Within HSEsol, a 2D form of ordered Hf0.5Zr0.5S0.5SeTe0.5 is found to have a calculated band-gap energy of 0.66 eV.